r²SCAN predicts that Ti4GeSi7 (space group I212121) has a compliances at 0 K (S11) of 3.25 1/TPa, a compliances at 0 K (S22) of 2.67 1/TPa, a compliances at 0 K (S33) of 3.37 1/TPa, a compliances at 0 K (S12) of -0.19 1/TPa, a compliances at 0 K (S13) of -0.14 1/TPa and a compliances at 0 K (S23) of -0.72 1/TPa.

r²SCAN predicts that chalcopyrite copper thiogallate (space group I-42d) has a compliances at 0 K (S11 + S12) of 9.77 1/TPa, a compliances at 0 K (S13) of -5.68 1/TPa and a compliances at 0 K (S33) of 15.1 1/TPa.

r²SCAN predicts that ZnTa2O6 (zinc tantalate) (space group Pbcn) has a compliances at 0 K (S11) of 5.88 1/TPa, a compliances at 0 K (S22) of 5.80 1/TPa, a compliances at 0 K (S33) of 5.08 1/TPa, a compliances at 0 K (S12) of -1.74 1/TPa, a compliances at 0 K (S13) of -2.14 1/TPa and a compliances at 0 K (S23) of -1.67 1/TPa.

r²SCAN gives HfTiN2 (space group P4/mmm) a compliances at 0 K (S11 + S12) of 1.54 1/TPa, a compliances at 0 K (S13) of -0.32 1/TPa and a compliances at 0 K (S33) of 1.84 1/TPa.